Computed values

gaseous Mo(NCMe)2⁻, quartet, anion of: bis(acetonitrile)molybdenum
functional: ωB97M-V//ωB97X-D3(BJ)
electronic energy of the doublet relative to the quartet: 0.24 eV

a-InGaO (In:Ga = 1:2), O atom (bonded to 1 In and 2 Ga; 2.62 Å from the defect) at an O vacancy (charge 0; the missing O was bonded to 3 Ga; nearest metals Ga at 1.6 Å, Ga at 2.0 Å, Ga at 2.1 Å, In at 3.3 Å and Ga at 3.4 Å)
functional: HSE06 on r2SCAN geometries
remark: such values missed their lab check; a learned potential made the glass; includes a lasting rearrangement of the glass
quadrupole coupling C_Q of ¹⁷O: 3.68 MHz

4H-SiC (space group No. 186), C–B defect pair (C$_{\mathrm{Si}}$–B$_{\mathrm{Si}}$), 4H polytype, charge 0, spin 1/2, on the quasi-cubic site of Si and the quasi-cubic site of Si, about C1 symmetry, nucleus: C with 4 Si at 1.88 to 1.90 Å, 2.94 Å from the atom with the most spin
functional: HSE06
principal ¹³C hyperfine value (smallest in size): 9.33 MHz
principal ¹³C hyperfine value (middle in size): 9.52 MHz
principal ¹³C hyperfine value (largest in size): 24.2 MHz
core-polarization part of the isotropic ¹³C hyperfine coupling: -5.09 MHz

GeSe in non-crystalline form, reaction Ge-Se + H2O → Ge-OH + H-Se of one molecule with one Ge-Se bond, at one 2.52 Å bond picked for a low transition state, with the attacked Ge bonded to 3 Se, and the leaving Se to 2 Ge at an angle of 89° to the bond
functional: PBE0-D3(BJ) on r2SCAN+rVV10 geometries
remark: a learned potential made the glass
calculated gap of the cell at Γ (before the molecule comes): 1.99 eV
calculated gap of the cell at Γ (with the molecule beside it, before it reacts): 1.99 eV

α-cristobalite SiO$_{2}$(101) with a single-silanol density of 4.9 nm⁻², band of the umbrella of CH3 bonded to Si (3 modes per cell) at the reacting site before the step O-SiMe3* + GaMe3 → O-GaMe2* + SiMe4 (earlier: SiMe3(NMe2) binds at O-H and loses NMe2 as HNMe2), 1.6 nm² cell
functional: r2SCAN+rVV10
remark: such values missed their lab check in r2SCAN+rVV10
harmonic wavenumber of the band's lowest mode: 1268 cm-1
harmonic wavenumber of the band's highest mode: 1279 cm-1

La$_{2}$Si$_{2}$O$_{7}$ in non-crystalline form, reaction La-O + CH3OH → La-OCH3 + H-O of one molecule with one La-O bond, at one 2.51 Å bond picked as typical, with the attacked La bonded to 7 O, and the leaving O to 1 Si and 2 La at angles of 97° and 136° to the bond
functional: PBE0-D3(BJ) on r2SCAN+rVV10 geometries
remark: a learned potential made the glass
calculated gap of the cell at Γ (before the molecule comes): 6.96 eV

intermetallic Ru$_{2}$Al$_{3}$ (space group No. 139), freestanding [110]-oriented nanowire, 0.63 nm in diameter,, 10 atoms per repeat, as Al6Ru4, 300 K, current along the wire
functional: r2SCAN
remark: not checked against measurements; magnetic here, unlike the bulk, perhaps spuriously
ballistic conductance (Fermi level shifted by -0.2 eV): 4.62 G₀
ballistic conductance (Fermi level shifted by -0.1 eV): 3.87 G₀
ballistic conductance (Fermi level shifted by +0.1 eV): 4.03 G₀
ballistic conductance (Fermi level shifted by +0.2 eV): 5.01 G₀

interstitial H near the interface of Al2O3 on cation-terminated In0.5Ga0.5As(001), 0.6 Å into the amorphous Al2O3 from interface 1, the upper cation-terminated (001) face of In0.5Ga0.5As against Al2O3, bonded to 1 O at charge +1, bonded to 1 O at charge -1
functional: HISS
remark: one site in one model; one charge is only metastable; includes a wider rearrangement of the stack; the H stays a proton, with its electrons on the stack's own atoms; not converged with the cell's size; the same calculation in HSE06 missed its lab check
transition level above valence band of In0.5Ga0.5As (0/-1): 0.85 eV

fluorinated (-111) surface of monoclinic HfO$_{2}$ with 18.3 F atoms per nm², ligand transfer F* + SiFCl3 → Cl* + SiF2Cl2, which hands Cl to a top Hf atom (originally bonded to 5 F and 3 O), 1.31 nm² cell
functional: ωB97M-V//r2SCAN+rVV10
remark: r2SCAN+rVV10 missed its lab check on barriers; other bonds change too; the barrier may be largely the molecule's release from another site; the product has a lower form; the starting site has a lower form; the surface is metastable, as it has a lower form
overall barrier (largest rise from any state to a later one, desorption included): 1.32 eV

amorphous Ga-Zn oxide (Ga:Zn = 2:1), H atom (of a hydroxyl; nearest O at 0.968 and 1.91 Å; its O has Ga at 1.89 Å (which has 5 O), Zn at 1.95 Å (4 O)) at interstitial H (charge +1; as a hydroxyl; nearest metals Zn at 2.4 Å, Ga at 2.4 Å, Ga at 2.6 Å, Zn at 2.6 Å and Ga at 2.8 Å)
functional: HSE06 on r2SCAN geometries
remark: such values missed their lab check, which had only other elements; a learned potential made the glass; includes a lasting rearrangement of the glass
quadrupole coupling C_Q of ²H: 0.283 MHz
field-gradient asymmetry η: 0.05

the reaction cyclo[CH(SiH)CHCHCHCH]* → cyclo[CH(Si)CHCHCHCH]* + H* on Si-terminated HfSi(210) (axes b < c < a)
functional: optB88-vdW//rev-vdW-DF2
remark: the same calculation in rev-vdW-DF2 missed its lab check
activation barrier from the adsorbed reactant: 0.69 eV

Si$_{3}$N$_{4}$/Al$_{0.25}$Ga$_{0.75}$N (polar faces), Si atom (bonded to 3 N at 1.74 to 1.82 Å and 1 Si at 2.44 Å; 1.8 Å from the defect's centre; 4.6 Å into the amorphous Si3N4 from the interface at the metal face (0001) of Al0.25Ga0.75N) at an N vacancy (charge +1; 5.3 Å into the amorphous Si3N4 from the interface at the N face (000-1) of Al0.25Ga0.75N) in a stack
functional: HSE06 ΔSCF
remark: atoms' shifts narrowly missed their lab check; one small model of the interface; includes a wider rearrangement of the stack; the frozen core made Si's shifts 12% too large in test molecules
core-level Si 2p binding-energy shift (relative to the same atom without the defect): -0.94 eV